According to OFR2, GaAlIn2PAs3 (space group Pmm2, orthorhombic) has a formation enthalpy of -0.38 eV/atom.
According to DFT-HSE06, the molybdenum iridium silicide Mo2IrSi3 (space group P4/mmm, tetragonal) has a formation enthalpy of -0.24 eV/atom.